Calculated properties

Formula & Space group & Method & Result \\
\hline
Sr5BaO6 & C2/m, monoclinic & PET-MAD-S 1.6 (machine-learned potential) & bulk modulus K 88 GPa \\
Mg2ZnTe3 & P6_3/mcm, hexagonal & PET-OMAD-S (machine-learned potential) & lattice thermal conductivity (κ_xx + κ_yy + κ_zz)/3 at 300 K 1.597 W/m·K; lattice thermal conductivity perpendicular to the c axis at 300 K 1.584 W/m·K; c-axis lattice thermal conductivity at 300 K 1.624 W/m·K; average κ_L at 300 K (isotopically pure) 1.617 W/m·K \\